First-principles data

We ran PBEsol on Sn2SrRb2Se4 (C2/m) (remark: doubtful) and found that its harmonic average of the effective mass of holes over crystal directions is 0.575 m_e.

We ran PBEsol on BiSbSi3S9 (P63) and found that its harmonic average of the effective mass of holes over crystal directions is 1.946 m_e.

We ran PBEsol on Cd4BeSe5 (I-4) and found that its harmonic average of the effective mass of holes over crystal directions is 0.218 m_e, its Hill-averaged shear modulus GH is 19.81 GPa, its isotropic Young's modulus in the Voigt–Reuss–Hill (VRH) scheme is 53.21 GPa, its C11 is 77.60 GPa, its C12 is 42.50 GPa and its C13 is 48.76 GPa.

When Mg4RbCs3P4 (I4mm) is calculated with TPSS (remark: doubtful), the harmonic average of the effective mass of holes over crystal directions is 0.834 m_e.

When W2Tl2BaO8 (R-3m) is calculated with r2SCAN, the harmonic average of the effective mass of holes over crystal directions is 1.241 m_e.

We ran r2SCAN on Al4PAs2Sb (I-4) and found that its harmonic average of the effective mass of holes over crystal directions is 0.281 m_e.

When ZrSSe (P2/m) is calculated with rVV10, the harmonic average of the effective mass of holes over crystal directions is 0.520 m_e.

We ran HLE16 on CdTlSbBr6 (P312) and found that its harmonic average of the effective mass of holes over crystal directions is 2.204 m_e.

We ran mBEEF on Ga4ZnAs4S (R3m) and found that its harmonic average of the effective mass of holes over crystal directions is 0.158 m_e.

When CaSrBa2Se2S2 (P2/m) is calculated with r2SCAN, the harmonic average of the effective mass of holes over crystal directions is 0.571 m_e and the energy relative to the composition-weighted average of Ba2SrCaSe4 and Ba2SrCaS4 in their P2/m forms is 8.076 meV atom⁻¹.

We ran rSCAN on AgSrO2 (C2/m) (remark: doubtful) and found that its harmonic average of the effective mass of holes over crystal directions is 0.788 m_e.

When MgLiNaTe2 (Cm) is calculated with MVS, the harmonic average of the effective mass of holes over crystal directions is 0.773 m_e.

We ran PBEsol on a nanosheet of InSbS (Cm) (1 layer) and found that its harmonic average of the effective mass of holes over crystal directions is 0.919 m_e.

When GaAlIn3PAs4 (C2) is calculated with PBEsol (remark: doubtful: the gap is so narrow that the bands may be inverted), the harmonic average of the effective mass of holes over crystal directions is 0.058 m_e.

When SbTeCl (P3m1) is calculated with LDA+SOC, the harmonic average of the effective mass of holes over crystal directions is 0.449 m_e.

When Cs2Rb2AgAu3S2Se2 (P1) is calculated with HSE06 (remark: doubtful: two programs disagree under PBEsol), the harmonic average of the effective mass of holes over crystal directions is 0.803 m_e.